Calculated properties

1. β-Si$_{3}$N$_{4}$(0001) with 6.0 surface NH$_{2}$ and 6.0 surface NH species per square nanometre, reaction Hf-N-H* + TaCl5 → Hf-N-TaCl4* + HCl (next cycle's ligand exchange; following N-H* + HfCl4 → N-HfCl3* + HCl and then N-HfCl3* + NH3 → N-HfCl2(NH2)* + HCl and then N-HfCl2(NH2)* + NH3 → N-HfCl(NH2)2* + HCl and then N-HfCl(NH2)2* + NH3 → N-Hf(NH2)3* + HCl; the grafted Hf is bonded to one N and two NH2 of the surface), 1.50 nm² simulation cell: RPBE//r2SCAN+rVV10 (remark: r2SCAN+rVV10 missed its lab check on barriers; a higher saddle may lie on the way) transition-state energy (relative to the separated reactants) -0.67 eV, reverse barrier (from the adsorbed products) 0.61 eV
2. amorphous MoO$_{3}$ surface bearing 4.1 OH groups per square nanometer, a model of the native oxide on Mo metal, reaction O-[C3H9Si]* + HfCl4 → O-HfCl3* + [C3H9Si]Cl at a full inhibitor layer of (dimethylamino)trimethylsilane (bound by SiMe3(NMe2) + H* → SiC3H9* + C2H7N; 2.7 per nm²), 1.46 nm² periodic slab model: HSE06-D3(BJ)//r2SCAN+rVV10 (remark: not checked against measurements; an unconfirmed saddle; one patch of a glass that a learned potential made) transition-state energy (relative to the separated reactants) 0.70 eV, activation barrier (from the adsorbed state) 1.64 eV
3. bare TiN(100) slab, reaction Mo(PhEt)2 → Mo(PhEt)* + PhEt* (Mo(PhEt)2 = bis(ethylbenzene)molybdenum) at a full inhibitor layer of acetic acid (bound by AcOH → C2H3O2* + ½ H2; 5.6 per nm²), less one molecule per cell,, 1.78 nm² periodic slab model: r2SCAN+rVV10 (remark: not checked against measurements; a spectator ligand has slipped on or left its metal; from a constrained structure, not a true saddle) transition-state energy (relative to the separated reactants) 1.78 eV, activation barrier (from the adsorbed state) 2.86 eV, shift of the transition-state energy by the inhibitor (inhibited less uninhibited surface, each at its best site) 1.81 eV
4. Cu$_{2}$O(100) with bridging OH at an areal density of 5.6/nm², standing in for copper's native oxide, reaction Ru(tmm)(CO)3 → Ru(tmm)(CO)2* + CO (Ru(tmm)(CO)3 = tricarbonyl(trimethylenemethane)ruthenium) at a full inhibitor layer of butanethiol (bound by BuSH + OH* → C4H9S* + H2O; 5.6 per nm²), less one molecule per cell,, 1.43 nm² periodic slab model: r2SCAN+rVV10 (remark: not checked against measurements; from a constrained structure, not a true saddle) transition-state energy (relative to the separated reactants) 3.24 eV, activation barrier (from the adsorbed state) 3.78 eV, shift of the transition-state energy by the inhibitor (inhibited less uninhibited surface, each at its best site) 2.77 eV
5. clean (110) surface of molybdenum, reaction [C4H10N]* + MoO2Cl2 → Cl* + [C4H10N]MoO2Cl* at a full inhibitor layer of butylamine (bound by BuNH2 → C4H10N* + ½ H2; 5.9 per nm²), 1.54 nm² periodic slab model: optB88-vdW//r2SCAN+rVV10 (remark: not checked against measurements; the top may be a constrained point on the way into the layer) transition-state energy (relative to the separated reactants) 1.91 eV
6. amorphous SiO$_{2}$ film surface with an areal OH density of 4.1/nm², reaction [C5H7O2]* + MoO2Cl2 → Cl* + [C5H7O2]MoO2Cl* at a full inhibitor layer of acetylacetone (enol) (bound by Hacac → C5H7O2* + H*; 0.7 per nm²), 1.45 nm² periodic slab model: ωB97M-V//r2SCAN+rVV10 (remark: not checked against measurements; one patch of a glass that a learned potential made; the slab has a lower form) transition-state energy (relative to the separated reactants) 0.49 eV, activation barrier (from the adsorbed state) 1.43 eV, reaction energy (from the separated reactants to the adsorbed products) 0.47 eV
7. clean (110) surface of tungsten, reaction MoOF4 → MoF4* + O* at a full inhibitor layer of bis(dimethylamino)dimethylsilane (bound by SiMe2(NMe2)2 → SiC4H12N* + C2H6N*; 1.3 per nm²), less one molecule per cell,, 1.48 nm² periodic slab model: rev-vdW-DF2//r2SCAN+rVV10 (remark: not checked against measurements) transition-state energy (relative to the separated reactants) -3.93 eV, shift of the transition-state energy by the inhibitor (inhibited less uninhibited surface, each at its best site) -0.34 eV, reaction energy (from the separated reactants to the adsorbed products) -4.69 eV
8. clean (111) surface of copper, reaction Ru(tmm)(CO)3 → Ru(tmm)(CO)2* + CO* (Ru(tmm)(CO)3 = tricarbonyl(trimethylenemethane)ruthenium) at a full inhibitor layer of butanethiol (bound by BuSH → C4H9S* + ½ H2; 6.1 per nm²), less one molecule per cell,, 1.48 nm² periodic slab model: optB88-vdW//r2SCAN+rVV10 (remark: not checked against measurements; from a constrained structure, not a true saddle; the inhibitors move aside, over an unknown barrier) transition-state energy (relative to the separated reactants) 2.47 eV, activation barrier (from the adsorbed state) 3.23 eV, shift of the transition-state energy by the inhibitor (inhibited less uninhibited surface, each at its best site) 2.51 eV